According to r²SCAN+rVV10, NaGaAlAsTe2 (Pmm2) has a net magnetization of 0.00 μB/atom. At the r²SCAN level, ScMg2Rh3 (P-3m1, #164) shows a net magnetization of 0.00 μB/atom.